Computed values

RPBE ΔSCF on r2SCAN+rVV10 geometries gives a surface Ir atom (bonded to 9 Ir, and to Ti of the adsorbate; 0.1 Å above the adsorbate-free surface's top heavy atom) beside intact adsorbed TiBr4 on bare Ir(111) (coverage 0.98 per nm²) (remark: its lab check passed, but had no case like this) an Ir 4f7/2 core-level binding energy (CLBE, Fermi-level reference, aligned to one measured peak) of 60.49 eV and an EB(Ir 4f7/2) − EB(substrate Ir 4f7/2) of -0.32 eV.